Simulation summary

crystal  space group  system  theory  lowest zone-center optical phonon frequency (negative if imaginary) [1/cm]
Au2 Cs1 O4 P1  I$\bar{4}$2m  -  SevenNet-0 (machine-learned potential)  -82.23
La12NiAuIn4  P-62m  -  PET-OMat-S (machine-learned potential)  -36.63
Al3 Cu3 Ru1  R3m  -  PET-MAD-S 1.6 (machine-learned potential)  63.66
Al1 Co2 Pb2  P$\bar{3}$m1  -  PBEsol  61.48
Zr4RuCo  I422  -  PET-OMat-S (machine-learned potential)  82.83
Ni1 Pt6 Ru1  P4/mmm  -  SevenNet-0 (machine-learned potential)  -82.92
Al1 Mo1 N4 Ru2  P3m1  -  MACE-MPA-0 (machine-learned potential)  -83.87
Cr1 Hf8 Ir4 V3  Pm$\bar{3}$m  -  PET-OMat-S (machine-learned potential)  83.57
Ag1 Ba1 La1 S3  Cmcm  -  MACE-MPA-0 (machine-learned potential)  42.59
ordered In$_{0.4}$Ga$_{0.6}$N  Cm  -  PET-OMat-S (machine-learned potential)  97.14
In2MnZnF6  Fm-3m  -  PBEsol+U  -32.96
Ti4Ni3  P6/mmm  -  MACE-MPA-0 (machine-learned potential)  126.4
Cu2 Ta1  Immm  -  PBEsol  116.0
Au7 Ir1  Fm$\bar{3}$m  -  PBEsol  61.36
B2 Ca1 Se4  Cccm  -  MACE-MPA-0 (machine-learned potential)  36.15
Cs1 K1 S1  Pnma  -  PET-OMat-S+D3(BJ) (machine-learned potential)  42.95
La1 O6 Sc2 Ti1  R3  -  MACE-MPA-0 (machine-learned potential)  103.6
rutile magnesium difluoride  P4$_{2}$/mnm  -1% equibiaxial strain in (001)  PBEsol  76.10
Co2 Ru1 Ta1  P4/mmm  -1.2% [100] uniaxial strain  BEEF-vdW  135.9
Cr7Al  I4/mmm  -  SevenNet-0 (machine-learned potential)  76.41
MoWIr4In2  P4/mmm  -  PET-OMat-S (machine-learned potential)  92.51
Ca1 O6 Sn2 Sr1  P4/mmm  -  MACE-MPA-0 (machine-learned potential)  -198.1
Al1 Fe4 Hf3  R$\bar{3}$m  -  PBEsol  114.7
Co5Pd2Ni5  C2/m  -  PET-OMat-S (machine-learned potential)  123.7
Ga1 Ni2 Y4 Zn1  R$\bar{3}$m  -  PET-OMat-S (machine-learned potential)  52.85
C$_{6}$H$_{3}$I$_{2}$NSe$_{3}$  P$\bar{1}$  -  rVV10  33.60
Cs2AgAuTe2  P-6m2  -  WC  34.06
Ni2 Pt1 Ta1  P4/mmm  -  PBEsol  103.2
Pt5Cu7  Cm  -  SevenNet-0 (machine-learned potential)  68.37
Bi3 Cu4 Rb1  P4/mmm  -  SevenNet-l3i5 (machine-learned potential)  27.48
Fe1 V1 W1  P4/nmm  -  MACE-MPA-0 (machine-learned potential)  99.75
In6GaSb7  R3  -  PBEsol  44.06